DFT results

compound	symmetry	method	energy of mixing from Sb2SeTe2 and Bi2SeTe2 in the R-3m structure [meV/atom]
BiSb3Se2Te4	Pm, monoclinic	HSE06+D3(BJ)	1.615